DFT results

formula & system & method & remark & NQCC C_Q for ¹⁷O [MHz] \\
\hline
indium gallium oxide (amorphous, 3 In per 1 Ga) & O atom (bonded to 3 In and 1 Ga; 3.50 Å from the defect) at an O vacancy (charge 0; the missing O was bonded to 3 In; nearest metals In at 1.6 Å, In at 2.2 Å, In at 2.6 Å, In at 2.8 Å and Ga at 3.0 Å) & HSE06 on r2SCAN geometries & such values missed their lab check; a learned potential made the glass & 2.02 \\
amorphous In-Ga-Zn oxide (In:Ga:Zn = 1:4:1) & O atom (bonded to 1 In and 2 Ga at 1.82 to 2.10 Å), defect-free, quenched sample 6 & LAK on r2SCAN geometries & such values missed their lab check; a learned potential made the glass & 5.26 \\